{"compound": "Pd3Ag3Sn2", "space_group": "Pmm2", "system": "on the lattice of Ni3Ag3Sn2", "method": "SCAN", "density of states within about 0.2 eV of the Fermi level [states/eV per atom]": 0.368}
{"compound": "gallium antimonide", "space_group": "Pm-3m", "method": "DFT (r2SCAN)", "volume [Å³ per atom]": 23.0}
{"compound": "ordered W0.5Mo0.5O3", "space_group": "Amm2", "system": "+1.12% shear, axes [010] and [001]", "method": "vdW-DF-C09", "energy relative to the unstrained cell [meV/atom]": 0.331, "shear stress [GPa]": 0.662}
{"compound": "WMo3N4", "space_group": "P-3m1", "method": "PET-OMat-S (machine-learned potential)", "lowest optical phonon at the zone centre (negative if imaginary) [cm⁻¹]": 61.77}